First-principles data

Mo(cyclo[CCHCHCHCH])CpCl2 adsorbed on Mo(110) by RPBE//rev-vdW-DF2 (remark: the same calculation in rev-vdW-DF2 missed its lab check; some starts fell apart, so it may be short-lived) → ΔE_form (ref. Mo(s), CH₄(g), HCl(g), H₂(g)) 9.09 eV